Rb2PtI6 [No. 225], +1.5% biaxial strain in the (001) plane | DFT (PBEsol) (remark: without LO-TO splitting) | highest optical phonon frequency at Γ 184 cm-1